Simulation summary

[r2SCAN meta-GGA] Ti₃BTe (P2₁/m): states at the Fermi level per eV per atom of its element (Ti 3d) = 0.95, states at the Fermi level per eV per atom of its element (B 2p) = 0.088, states at the Fermi level per eV per atom of its element (Te 5s) = 0.013, states at the Fermi level per eV per atom of its element (Te 5p) = 0.061
[r2SCAN+rVV10] C₂₀H₄₀Cl₂CoN₈O₆ (P-1): magnetisation = 0.050 T
[r2SCAN+rVV10] Zn2P2S6 (R-3): bulk modulus = 36 GPa
[r2SCAN+rVV10] KLi(NH2)2 (Pnma): bulk modulus = 27 GPa
[r2SCAN+rVV10 shifted to the HSE06 gap] Tl₃I₂Br (Immm): refractive index at 589 nm (along a) = 2.52, refractive index at 589 nm (along b) = 2.51, refractive index at 589 nm (along c) = 2.52
[r2SCAN meta-GGA] BaYMgNbO₆ (P1): electron mass (at 2° from [101]) = 1.2 m_e, electron mass (at 10° from [10−1]) = 6.2 m_e, electron mass (at 10° from the normal to the ac plane) = 12 m_e
[r2SCAN meta-GGA] Y₂SiO₄Se (Pbcm): nearest neighbours (Si–O) = 1.63 Å, nearest neighbours (Y–O) = 2.35 Å, nearest neighbours (Y–Se) = 2.88 Å
[r2SCAN meta-GGA] Ba₂Pt₃RuO₁₂ (R-3m): field gradient Vzz (Ba) = -3.62 ×10²¹ V/m², field gradient's asymmetry (Ba) = 0.02, quadrupole coupling size (Ba) = 20.6 MHz, highest NQR line (Ba) = 10.3 MHz, field gradient Vzz (Ru) = -3.04 ×10²¹ V/m², field gradient's asymmetry (Ru) = 0.03
[r2SCAN meta-GGA] Pt₃Ga₂As (Cmcm): plasma frequency = 5.12 eV, rms Fermi velocity = 6.60 ×10⁵ m/s, resistivity times mean free path = 13.9 ×10⁻¹⁶ Ω m², lowest plasma frequency = 5.03 eV, highest plasma frequency = 5.27 eV, resistivity times mean free path along best axis = 13.2 ×10⁻¹⁶ Ω m²
[r2SCAN meta-GGA] Ca₂NiPt₄Si₃ (P-4m2): volume = 17.2 Å³/atom
[r2SCAN+rVV10] Tl₂TiBr₅Cl (I4mm): electron effective mass = 1.80 m_e
[r2SCAN meta-GGA] Y3Mg2RhIr2Sn (Amm2), 193Ir Mössbauer spectrum: isomer shift against Ir metal (Ir) = 1.83 mm/s